Calculated properties

Formula, Symmetry, Method, Mean Bader effective charge Q_B of Ga [e], Mean Bader effective charge Q_B of V [e], Mean Bader effective charge Q_B of Br [e]
Ga₂VBr₈, No. 12, r2SCAN+U+rVV10, 1.39, 1.36, -0.52